Calculated properties

formula; system; theory; remark; vertical emission energy if radiative (electron capture at charge +2) [eV]; vertical photoionization energy (hole release from charge +2) [eV]
beta-Si3N4; Se replacing N (Se_N), N site, CN = 3 (Si), d_avg = 1.73 Å, M = 1 μB (q = +2), 0 μB (q = +1), metastable at q = +1; HSE06; such energies were too low in their lab check; 4.60; 1.16